DFT results

hexagonal PdCaP [P6₃/mmc, No. 194], +2% (10-10) biaxial strain by DFT-HSE06 → density of states within about 0.2 eV of the Fermi energy 0.330 states/eV per atom